Task: estimate the transition-state theory on rev-vdW-DF2//r2SCAN+rVV10 result for bis(cyclopentadienyl)cobalt adsorbed on a-Si3N4 with an areal density of 4.3 per nm² for NH2 and 4.3 per nm² for NH (1.16 nm² supercell) (remark: not checked against measurements; one patch of a glass that a learned potential made; the slab has a lower form).
Answer: Arrhenius activation energy of molecular desorption (250 °C) 0.52 eV, log10 of the rate constant of molecular desorption in s⁻¹ (150 °C) 10.7, log10 of the rate constant of molecular desorption in s⁻¹ (250 °C) 11.9 and log10 of the rate constant of molecular desorption in s⁻¹ (350 °C) 12.7

Task: estimate the transition-state theory on rev-vdW-DF2//r2SCAN+rVV10 result for MoF6 adsorbed on a full inhibitor layer of aniline (bound by aniline → C6H6N* + ½ H2; 4.5 per nm²), less one molecule per cell, on bare TiN(100) (1.78 nm² cell) (remark: not checked against measurements; it binds more strongly between the inhibitors; the adsorbed precursor is ionized, so this holds only at about one per cell; with estimated vibrations).
Answer: Arrhenius activation energy of molecular desorption (400 °C) 0.95 eV, log10 of the rate constant of molecular desorption in s⁻¹ (250 °C) 6.2, log10 of the rate constant of molecular desorption in s⁻¹ (400 °C) 8.2 and log10 of the rate constant of molecular desorption in s⁻¹ (550 °C) 9.5

Task: estimate the transition-state theory on HSE06-D3(BJ)//r2SCAN+rVV10 result for (dimethylamino)trimethylsilane adsorbed on bare a-HfO2 (1.19 nm² supercell) (remark: not checked against measurements; one patch of a glass that a learned potential made).
Answer: Arrhenius activation energy of molecular desorption (250 °C) 1.80 eV, log10 of the rate constant of molecular desorption in s⁻¹ (150 °C) -2.4, log10 of the rate constant of molecular desorption in s⁻¹ (250 °C) 1.7, log10 of the rate constant of molecular desorption in s⁻¹ (350 °C) 4.5 and log10 of the rate constant of molecular desorption in s⁻¹ (450 °C) 6.4

Task: estimate the transition-state theory on optB88-vdW//r2SCAN+rVV10 result for MoO2Cl2 adsorbed on a full inhibitor layer of phenol (bound by phenol → C6H5O* + ½ H2; 2.6 per nm²), less one molecule per cell, on clean (110) facet of Mo (1.54 nm² supercell) (remark: not checked against measurements; with estimated vibrations).
Answer: Arrhenius activation energy of molecular desorption (400 °C) 4.55 eV, log10 of the rate constant of molecular desorption in s⁻¹ (250 °C) -25.7, log10 of the rate constant of molecular desorption in s⁻¹ (400 °C) -15.9 and log10 of the rate constant of molecular desorption in s⁻¹ (550 °C) -9.7

Task: estimate the transition-state theory on optB88-vdW//r2SCAN+rVV10 result for (cyclopentadienyl)tris(dimethylamido)hafnium adsorbed on amorphous WO3 with 4.1 OH per nm² (a model of tungsten's native oxide) (1.46 nm² cell) (remark: not checked against measurements; one patch of a glass that a learned potential made).
Answer: Arrhenius activation energy of molecular desorption (250 °C) 1.69 eV, log10 of the rate constant of molecular desorption in s⁻¹ (150 °C) 1.4, log10 of the rate constant of molecular desorption in s⁻¹ (250 °C) 5.3, log10 of the rate constant of molecular desorption in s⁻¹ (350 °C) 7.9 and log10 of the rate constant of molecular desorption in s⁻¹ (450 °C) 9.8

Task: estimate the transition-state theory on optB88-vdW//r2SCAN+rVV10 result for HfCl4 adsorbed on a full inhibitor layer of trimethylamine (bound by NMe3 → C3H8N* + ½ H2; 3.2 per nm²), less one molecule per cell, on clean (0001) facet of Ru (1.57 nm² supercell) (remark: not checked against measurements; with estimated vibrations).
Answer: Arrhenius activation energy of molecular desorption (250 °C) 1.94 eV, log10 of the rate constant of molecular desorption in s⁻¹ (150 °C) -5.5, log10 of the rate constant of molecular desorption in s⁻¹ (250 °C) -1.1 and log10 of the rate constant of molecular desorption in s⁻¹ (350 °C) 1.9

Q: What does transition-state theory on rev-vdW-DF2//r2SCAN+rVV10 give for HfI4 adsorbed on NH2/NH3-terminated AlN(0001), with NH2 on 3/4 and NH3 on 1/4 of the topmost Al atoms (1.00 nm² supercell) (remark: not checked against measurements; the polar slab has an unscreened field)?
A: The Arrhenius activation energy of molecular desorption (250 °C) is 1.20 eV, the log10 of the rate constant of molecular desorption in s⁻¹ (150 °C) is 5.1, the log10 of the rate constant of molecular desorption in s⁻¹ (250 °C) is 7.8, the log10 of the rate constant of molecular desorption in s⁻¹ (350 °C) is 9.7 and the log10 of the rate constant of molecular desorption in s⁻¹ (450 °C) is 11.0.

Q: What does transition-state theory on optB88-vdW//r2SCAN+rVV10 give for bis(ethylcyclopentadienyl)ruthenium adsorbed on a full inhibitor layer of aniline (bound by aniline + OH* → C6H6N* + H2O; 4.2 per nm²), less one molecule per cell, on model native oxide of Cu: Cu2O(100), bridging OH coverage 5.6 per nm² (1.43 nm² supercell) (remark: not checked against measurements; with estimated vibrations)?
A: The Arrhenius activation energy of molecular desorption (250 °C) is 0.88 eV, the log10 of the rate constant of molecular desorption in s⁻¹ (150 °C) is 7.7, the log10 of the rate constant of molecular desorption in s⁻¹ (250 °C) is 9.7 and the log10 of the rate constant of molecular desorption in s⁻¹ (350 °C) is 11.1.

Task: estimate the transition-state theory on optB88-vdW//r2SCAN+rVV10 result for MoOF4 adsorbed on a full inhibitor layer of (dimethylamino)trimethylsilane (bound by SiMe3(NMe2) + H* → SiC3H9* + C2H7N; 2.7 per nm²) on amorphous Al2O3 with 7.2 OH per nm² (1.11 nm² cell) (remark: not checked against measurements; one patch of a glass that a learned potential made; the slab has a lower form; with estimated vibrations).
Answer: Arrhenius activation energy of molecular desorption (400 °C) 0.67 eV, log10 of the rate constant of molecular desorption in s⁻¹ (250 °C) 10.5, log10 of the rate constant of molecular desorption in s⁻¹ (400 °C) 12.0 and log10 of the rate constant of molecular desorption in s⁻¹ (550 °C) 12.9

Q: What does transition-state theory on r2SCAN+rVV10 give for MoOCl4 adsorbed on bare WC(0001), ending in W (0.88 nm² supercell) (remark: not checked against measurements)?
A: The Arrhenius activation energy of molecular desorption (250 °C) is 3.72 eV, the log10 of the prefactor of molecular desorption in s⁻¹ (250 °C) is 17.0, the log10 of the rate constant of molecular desorption in s⁻¹ (150 °C) is -27.3, the log10 of the rate constant of molecular desorption in s⁻¹ (250 °C) is -18.8, the log10 of the rate constant of molecular desorption in s⁻¹ (350 °C) is -13.1 and the log10 of the rate constant of molecular desorption in s⁻¹ (450 °C) is -8.9.

Task: estimate the transition-state theory on HSE06-D3(BJ)//r2SCAN+rVV10 result for bis(ethylcyclopentadienyl)ruthenium adsorbed on a full inhibitor layer of aniline (bound by aniline + OH* → C6H6N* + H2O; 2.7 per nm²), less one molecule per cell, on amorphous TiO2 surface with an OH density of 4.1 nm⁻² (1.46 nm² supercell) (remark: not checked against measurements; one patch of a glass that a learned potential made; with estimated vibrations).
Answer: Arrhenius activation energy of molecular desorption (250 °C) 1.17 eV, log10 of the rate constant of molecular desorption in s⁻¹ (150 °C) 4.3, log10 of the rate constant of molecular desorption in s⁻¹ (250 °C) 7.0 and log10 of the rate constant of molecular desorption in s⁻¹ (350 °C) 8.8

Task: estimate the transition-state theory on r2SCAN+rVV10 result for tetrakis(dimethylamido)hafnium adsorbed on a full inhibitor layer of acetic acid (bound by AcOH + OH* → C2H3O2* + H2O; 5.7 per nm²), less one molecule per cell, on model of the native oxide film on cobalt, wurtzite CoO(0001) with bridging OH at a surface density of 5.7 nm⁻² (1.40 nm² supercell) (remark: not checked against measurements; with estimated vibrations).
Answer: Arrhenius activation energy of molecular desorption (250 °C) 0.72 eV, log10 of the prefactor of molecular desorption in s⁻¹ (250 °C) 19.1, log10 of the rate constant of molecular desorption in s⁻¹ (150 °C) 10.5 and log10 of the rate constant of molecular desorption in s⁻¹ (250 °C) 12.1

Q: What does transition-state theory on optB88-vdW//r2SCAN+rVV10 give for methoxytrimethylsilane adsorbed on methylated amorphous SiO2 (a model of SiOCH), with 2.8 Si-CH3 and 1.4 OH per nm² (1.45 nm² cell) (remark: not checked against measurements; one patch of a glass that a learned potential made; the slab may have a lower form)?
A: The Arrhenius activation energy of molecular desorption (250 °C) is 0.97 eV, the log10 of the rate constant of molecular desorption in s⁻¹ (150 °C) is 6.5, the log10 of the rate constant of molecular desorption in s⁻¹ (250 °C) is 8.8, the log10 of the rate constant of molecular desorption in s⁻¹ (350 °C) is 10.3 and the log10 of the rate constant of molecular desorption in s⁻¹ (450 °C) is 11.3.

Q: What does transition-state theory on optB88-vdW//r2SCAN+rVV10 give for tricarbonyl(trimethylenemethane)ruthenium adsorbed on a full inhibitor layer of bis(dimethylamino)dimethylsilane (bound by SiMe2(NMe2)2 + H* → SiC4H12N* + C2H7N; 1.9 per nm²) on amorphous RuO2 film on Ru(0001) bearing 3.8 OH/nm² (model of the native oxide on Ru) (1.57 nm² supercell) (remark: not checked against measurements; its electronic state is in doubt; one patch of a glass that a learned potential made; with estimated vibrations)?
A: The Arrhenius activation energy of molecular desorption (250 °C) is 0.62 eV, the log10 of the rate constant of molecular desorption in s⁻¹ (150 °C) is 10.1, the log10 of the rate constant of molecular desorption in s⁻¹ (250 °C) is 11.5 and the log10 of the rate constant of molecular desorption in s⁻¹ (350 °C) is 12.5.

Task: estimate the transition-state theory on r2SCAN+rVV10 result for HfCl4 adsorbed on a full inhibitor layer of ethanol (bound by EtOH → C2H5O* + H*; 5.1 per nm²), less one molecule per cell, on clean C54-TiSi2(001) (1.57 nm² supercell) (remark: not checked against measurements; the slab has a lower form; with estimated vibrations).
Answer: Arrhenius activation energy of molecular desorption (250 °C) 0.45 eV, log10 of the prefactor of molecular desorption in s⁻¹ (250 °C) 16.5, log10 of the rate constant of molecular desorption in s⁻¹ (150 °C) 11.0, log10 of the rate constant of molecular desorption in s⁻¹ (250 °C) 12.1 and log10 of the rate constant of molecular desorption in s⁻¹ (350 °C) 12.8

Task: estimate the transition-state theory on rev-vdW-DF2//r2SCAN+rVV10 result for bis(cyclopentadienyl)dimethylhafnium adsorbed on hydroxylated ZrO2(-111) in the monoclinic phase, with 4.5 bridging OH/nm² (1.33 nm² supercell) (remark: not checked against measurements; includes a rearrangement of the surface).
Answer: Arrhenius activation energy of molecular desorption (250 °C) 0.78 eV, log10 of the rate constant of molecular desorption in s⁻¹ (150 °C) 8.7, log10 of the rate constant of molecular desorption in s⁻¹ (250 °C) 10.5, log10 of the rate constant of molecular desorption in s⁻¹ (350 °C) 11.7 and log10 of the rate constant of molecular desorption in s⁻¹ (450 °C) 12.6